Calculated properties

r²SCAN+rVV10 predicts that Bi4 K5 (C2/m) has a net magnetization of 0.00 μB per atom.